First-principles data

When As on the Se site (As_Se) (site 1 of 4) in ordered W0.5Mo0.5Se2 in P-3m1 (1 in 24) is calculated with PBE+D3(BJ), the lattice constant a is 3.284 Å, the c-axis length is 25.32 Å, the mean dopant-site bond length (CN = 3) is 2.537 Å and the per-atom volume change ΔV/V_0 is -0.485 %.
We ran PBEsol on L12 Fe3Pt in Pm-3m and found that its lattice constant a is 3.672 Å, its density ρ is 12.16 g/cc, its mean nearest-neighbour (NN) spacing is 2.596 Å and its min. internuclear distance is 2.596 Å. In experiments on it, a = 3.727 Å (Cu3Au type (L1_2)).
When AlPO4 in P21 is calculated with PBEsol, the lattice constant a is 5.038 Å, the b-axis lattice constant is 8.424 Å, the c-axis length is 5.117 Å, the density ρ is 2.141 g/cc, the mean nearest-neighbour (NN) spacing is 1.566 Å and the conventional unit-cell parameter β is 119.4 degrees. As measured, AlPO4 (phase not stated) has a density of 2.57 g/cm³ (single crystal).
When F on the H site (F_H) (14-fold site) in La2H5 in I41/amd (5% F) is calculated with PBEsol, the lattice constant a is 5.512 Å, the c-axis length is 11.26 Å, the mean dopant-site bond length (CN = 14) is 2.621 Å and the per-atom volume change ΔV/V_0 is 0.234 %.
We ran PBEsol on a 2D sheet of HfSe2 and found that its lattice constant a is 3.617 Å and its separation of the outermost nuclei along the surface normal is 3.347 Å.
We ran PBEsol on Cl on the O site (Cl_O) in rutile GeO2 in P42/mnm (1 in 16) and found that its lattice constant a is 4.560 Å, its c-axis length is 2.955 Å, its mean dopant-site bond length (CN = 3) is 2.283 Å and its per-atom volume change ΔV/V_0 is 8.532 %.
When hexagonal NbSi2 is calculated with PBEsol, the lattice constant a is 4.769 Å, the c-axis length is 6.568 Å, the density ρ is 5.741 g/cc, the mean nearest-neighbour (NN) spacing is 2.571 Å and the min. internuclear distance is 2.555 Å. As measured, it has a = 4.785, c = 6.576 Å (CrSi2 type (C40), X-ray diffraction) and a density of 5.72 g/cm³.
We ran rev-vdW-DF2 on As on the Se site (As_Se) in ReHfS2Se2 in P-6m2 (under +2.4% of biaxial strain in the (0001) plane (on the ordered crystal's own axes), 1 in 8) and found that its lattice constant a is 3.525 Å, its c-axis length is 12.16 Å, its mean dopant-site bond length (CN = 3) is 2.664 Å and its per-atom volume change ΔV/V_0 is -0.852 %.
When Au on the Pt site (Au_Pt) in PtTe in R-3m (1 in 14) is calculated with PBE+D3(BJ), the lattice constant a is 3.976 Å, the c-axis length is 19.67 Å, the mean dopant-site bond length (CN = 6) is 2.724 Å and the per-atom volume change ΔV/V_0 is 0.444 %.
We ran PBE+D3(BJ) on Ta on the Zr site (Ta_Zr) in SnTiZr2N4Cl4 in Fmm2 (1 in 6) and found that its lattice constant a is 6.945 Å, its b-axis lattice constant is 8.135 Å, its c-axis length is 16.08 Å, its mean dopant-site bond length (CN = 4) is 2.025 Å and its per-atom volume change ΔV/V_0 is -0.261 %.
When ZnMg3Si4N8 in P1 is calculated with PBEsol, the lattice constant a is 5.004 Å, the b-axis lattice constant is 5.266 Å and the c-axis length is 6.408 Å.
When Sn on the As site (Sn_As) (site 3 of 3) in ordered GaAs0.5Sb0.5 in Pmm2 (8.33% Sn) is calculated with r2SCAN, the lattice constant a is 4.175 Å, the b-axis lattice constant is 4.188 Å, the c-axis length is 17.81 Å, the mean dopant-site bond length (CN = 4) is 2.608 Å and the per-atom volume change ΔV/V_0 is 0.944 %.